Simulation summary

compound; system; method; remark; result
clean (110) surface of GaAs; "surface Ga atom (bonded to 3 As, and to O of the adsorbate; 0.4 Å below the adsorbate-free surface's top heavy atom) beside intact adsorbed RuO4, adsorbate coverage of 0.74 per nm²"; PBEsol ΔSCF on r2SCAN+rVV10 geometries; "its lab check passed, but had no case like this; partly dissociated, with a bond stretched by over 18%; a bond of the surface opens"; Ga 2p3/2 core-level shift with respect to the substrate line -0.36 eV
β-phase Ga2O3 (010) facet with a hydroxyl layer of 5.8 terminally bound and 5.8 bridge-bonded OH per nm²; "surface Ga atom (bonded to 4 O, and to 2 O of the adsorbate; 1.9 Å below the adsorbate-free surface's top heavy atom) beside the adsorbed product of the step OH* + HCOOH → O2CH* + H2O, adsorbate coverage of 0.73 per nm²"; PBEsol ΔSCF on r2SCAN+rVV10 geometries; "its lab check passed, but had no case like this; the product may have lower forms"; Ga 2p3/2 core-level shift with respect to the substrate line 0.17 eV
clean (10-10) surface of GaN; "surface Ga atom (bonded to 4 N, and to Al of the adsorbate; 1.1 Å below the adsorbate-free surface's top heavy atom) beside reacted AlCl3 (split into AlCl2 (on Ga and N) and Cl (on Ga)), adsorbate coverage of 1.01 per nm²"; HSE06 ΔSCF on r2SCAN+rVV10 geometries; "its lab check passed, but had no case like this; other products may be lower"; Ga 2p3/2 core-level shift with respect to the substrate line 0.24 eV
hydroxylated m-ZrO2(-111) termination (per nm²: 2.3 terminal OH, 2.3 μ-OH, 2.3 H2O); "Ga atom (in C2H6Ga; bonded to 2 C, and to 2 O of the surface) of the adsorbed product of the step O-H* + GaMe3 → O-GaMe2* + CH4, adsorbate coverage of 0.75 per nm²"; HSE06 ΔSCF on r2SCAN+rVV10 geometries; "not checked against measurements; the product may have lower forms"; ΔE_B(Ga 2p3/2) with Ga bonded to 3 C in gas-phase GaMe3 as zero -1.40 eV
amorphous InGaZnO4 with 6.9 OH groups/nm²; Ga atom (bonded to 3 N, and to O of the surface) of intact adsorbed Ga(NMe2)3, adsorbate coverage of 0.86 per nm²; r2SCAN ΔSCF on r2SCAN+rVV10 geometries; "not checked against measurements; one small patch, and a learned potential made the glass; the surface is metastable, as it has a lower form; a bond of the surface opens"; "core-level Ga 2p3/2 binding-energy shift (relative to Ga bonded to 3 N in gaseous Ga(NMe2)3) -0.63 eV; initial-state part of the Ga 2p3/2 shift (relative to Ga bonded to 3 N in gaseous Ga(NMe2)3) 0.16 eV; final-state (screening) part of the Ga 2p3/2 shift (relative to Ga bonded to 3 N in gaseous Ga(NMe2)3) -0.79 eV"
α-cristobalite SiO2(101) with 4.9 single silanols per nm²; Ga atom (bonded to 2 C and Cl, and to O of the surface) of intact adsorbed GaMe2Cl, coverage 0.61 per nm²; PBEsol ΔSCF on r2SCAN+rVV10 geometries; not checked against measurements; core-level Ga 2p3/2 binding-energy shift (relative to Ga bonded to 2 C and Cl in gaseous GaMe2Cl) -1.10 eV